Computed values

We ran PBEsol on HSE06 geometries on a C–vacancy defect pair (C_{B}–V_{B}) in c-boron nitride (charge +1, spin 3/2, about Cs symmetry, nucleus: N with 3 B at 1.53 Å, with the most spin) and found that its isotropic part of the nitrogen-14 hyperfine tensor is 10.9 MHz, its axial part b of the ¹⁴N hyperfine interaction (A∥ = a_iso + 2b) is 10.0 MHz, its quadrupolar coupling constant C_Q for nitrogen-14 is 1.92 MHz and its local spin population from Voronoi analysis is 0.585 electrons. We ran PBEsol on HSE06 geometries on a Ca–F defect pair (Ca_{Ga}–F_{N}) in hexagonal gallium nitride (charge 0, spin 1/2, about C1 symmetry, nucleus: N with 4 Ga at 1.93 to 1.96 Å, 1.96 Å from the atom with the most spin, the lower in isotropic coupling's size of 2 such) (remark: this charge is never the stable one) and found that its isotropic part of the nitrogen-14 hyperfine tensor is 35.1 MHz, its axial part b of the ¹⁴N hyperfine interaction (A∥ = a_iso + 2b) is 3.49 MHz, its quadrupolar coupling constant C_Q for nitrogen-14 is 0.11 MHz and its local spin population from Voronoi analysis is 0.082 electrons. We ran PBEsol on HSE06 geometries on an O–Zr defect pair (O_{N}–Zr_{Al}) in wurtzite aluminum nitride (No. 186) (charge +1, spin 1/2, about Cs symmetry, nucleus: N with 3 Al at 1.87 to 1.88 Å and 1 Zr at 2.21 Å, 2.21 Å from the atom with the most spin) and found that its isotropic part of the nitrogen-14 hyperfine tensor is -2.62 MHz, its axial part b of the ¹⁴N hyperfine interaction (A∥ = a_iso + 2b) is 1.78 MHz, its quadrupolar coupling constant C_Q for nitrogen-14 is 0.32 MHz and its local spin population from Voronoi analysis is 0.057 electrons. When an interstitial Ag atom (Ag_{i}) in β-silicon nitride (No. 176) (charge -2, spin 1/2, about Cs symmetry, nucleus: N with 3 Si at 1.69 to 1.83 Å, 1.83 Å from the atom with the most spin, mean of 2 alike) is calculated with HSE (remark: this charge is never the stable one), the isotropic part of the nitrogen-14 hyperfine tensor is 8.94 MHz, the axial part b of the ¹⁴N hyperfine interaction (A∥ = a_iso + 2b) is 1.24 MHz, the quadrupolar coupling constant C_Q for nitrogen-14 is -1.99 MHz, the EFG asymmetry (V_xx − V_yy)/V_zz is 0.20, the local spin population from Voronoi analysis is 0.030 electrons and the PAW-sphere s spin population of the atom is 0.003 electrons. We ran HSE on a N–Na defect pair (N_{O}–Na_{Zn}) in wurtzite zinc oxide (charge +2, spin 1, about C1 symmetry, nucleus: N with 1 O at 1.25 Å, 2 Zn at 2.08 to 2.10 Å and 1 Na at 2.77 Å, part of the defect and with the most spin) and found that its isotropic part of the nitrogen-14 hyperfine tensor is 19.3 MHz, its axial part b of the ¹⁴N hyperfine interaction (A∥ = a_iso + 2b) is -16.8 MHz, its quadrupolar coupling constant C_Q for nitrogen-14 is 1.91 MHz, its EFG asymmetry (V_xx − V_yy)/V_zz is 0.44, its local spin population from Voronoi analysis is 1.163 electrons and its PAW-sphere s spin population of the atom is 0.028 electrons. When a La–N defect pair (La_{Zr}–N_{O}) in HfZrO4 (HZO) (No. 7) (polar orthorhombic phase, Hf and Zr in alternate (001) planes, charge +1, spin 1/2, on the O site with 2 Hf and 2 Zr at a mean 2.19 Å, about C1 symmetry, nucleus: N with 1 O at 1.35 Å, 1 Hf at 2.14 Å, 1 Zr at 2.17 Å and 1 La at 2.67 Å, part of the defect and with the most spin) is calculated with DD-PBE0 on HSE06 geometries, the isotropic part of the nitrogen-14 hyperfine tensor is 22.7 MHz, the axial part b of the ¹⁴N hyperfine interaction (A∥ = a_iso + 2b) is 35.1 MHz, the quadrupolar coupling constant C_Q for nitrogen-14 is -6.05 MHz and the local spin population from Voronoi analysis is 0.657 electrons.